DFT results

1. Mn1 Ta3 [Pm-3n], neutral Ta-on-Mn antisite defect (Ta_{Mn}), 32-atom host supercell, Mn-rich regime: MACE-MPA-0 (machine-learned potential) formation energy 0.40 eV
2. In4 Ni3 [C2/m], (110) facet, 11.6-Å-thick slab: r2SCAN meta-GGA mean distance to the nearest neighbour 2.547 Å, distance between the film's outermost nuclei 10.77 Å, shortest distance between two atoms 2.453 Å
3. As4 Ca1 In2 Sr2 [C2/m]: GGA-PBEsol lattice constant a 15.95 Å, lattice constant b 4.226 Å, lattice constant c 7.393 Å, density 5.205 g/cm³, mean distance to the nearest neighbour 2.793 Å, β of the conventional cell 107.5 °
4. Ag1 Br4 H2 Rb1 [I222]: PET-OMat-S (machine-learned potential) formation energy -0.78 eV per atom
5. Ca4AuBi3 [P4/mmm], Hg substituting for Au, 1 in 4: r2SCAN-L density of states within about 0.4 eV of the Fermi level 0.345 states/eV per atom
6. HfPd2Ag [P4/mmm], neutral Ag-on-Hf antisite, 32-atom cell, from the pure elements: vdW-DF3-opt2 (remark: doubtful: it includes the strain energy of another functional's geometry) formation energy 1.50 eV
7. Br2 Cs2 I4 Ta1 [C2/m], Rb at the Cs position (Rb_{Cs}), 1 in every 8 substituted: HSE06 hybrid DFT substitution energy 0.23 eV
8. Pt3 Si8 Ti4 Zr1 [Pm], Co at the Pt position (Co_{Pt}) (site 2 of 3), 1 in every 6 substituted: HSE06 hybrid DFT density of states within about 0.4 eV of the Fermi level 0.379 states/eV per atom
9. Ba2 O6 Ru1 Sb2 Sr1 [P-3m1]: BLYP density of states within about 0.4 eV of the Fermi level 0.345 states/eV per atom
10. Y2FeAl5Ga [I4mm]: GGA-PBEsol density of states within about 0.4 eV of the Fermi level 0.524 states/eV per atom, magnetocrystalline anisotropy (positive for an easy axis) 0.001 meV/atom, magnetocrystalline anisotropy per volume (positive for an easy axis) 0.006 MJ/m³, energy of mixing from Y2FeGa6 and Y2FeAl6 in the Fm-3m structure 1.415 meV/atom
11. Nb1 Pd1 [C2/m], (100) facet, 9.1-Å-thick slab: GGA-PBEsol surface energy 2.07 J/m²
12. Cs3 K1 Rb2 S6 [Imm2]: r2SCAN meta-GGA mean electron effective mass 0.70 electron masses
13. Hf1 P2 Sr1 [R3m]: r2SCAN meta-GGA lattice constant a 3.879 Å, lattice constant c 21.17 Å, density 5.925 g/cm³, mean distance to the nearest neighbour 2.751 Å, shortest distance between two atoms 2.658 Å
14. N1 Zr2 [I4_1/amd], (001) facet, 4.8-Å-thick slab: GGA-PBEsol surface energy 1.80 J/m²
15. Hf1 N8 Nb2 Ti5 [I4/mmm]: r2SCAN meta-GGA formation energy -1.72 eV per atom
16. La6 S2 Sb1 Te3 [C2/m]: r2SCAN+SOC (remark: doubtful: it includes the strain energy of another functional's geometry) formation energy -1.98 eV per atom
17. K2NaCrH6 [Fm-3m], neutral Cr interstitial, 30-atom cell: WC (remark: doubtful: the moment doesn't fit the electron count, so bands are partly filled on this k-mesh) net spin moment of the cell 13.52 μB, largest spin moment on one atom 3.809 μB
18. Cr1 Nb1 O6 Sr2 [C2/m]: r2SCAN+rVV10 (remark: not the ground state) largest spin moment on one atom 2.482 μB
19. F1 Se2 Sr1 Y1 [P4/nmm], (100) facet, 4.1-Å-thick slab: r2SCAN meta-GGA electron affinity 3.46 eV
20. In3GaP4 [R3m], Si substituting for P (site 4 of 8), 1 in 24: r2SCAN meta-GGA lattice constant a 4.094 Å, lattice constant c 80.83 Å, mean distance from the doped site to its 4 nearest neighbours 2.550 Å, change in volume per atom 0.279 %
21. Ga1 V1 Zn2 [P4/mmm], neutral vanadium-on-Zn antisite defect, supercell of 32 atoms: r2SCAN meta-GGA density of states within about 0.4 eV of the Fermi level 0.372 states/eV per atom
22. Cl6 Mn1 Na2 Pb1 [R3], Br at the Cl position (Br_{Cl}) (site 1 of 2), 1 in every 24 substituted: r2SCAN meta-GGA substitution energy 0.38 eV
23. Al1 Cu11 [P-62m], (10-10) facet, 3.8-Å-thick slab: HSE06 hybrid DFT work function 4.32 eV
24. Zr4Ta4Se15S [P3m1]: HSE06+D3(BJ) density of states within about 0.4 eV of the Fermi level 0.298 states/eV per atom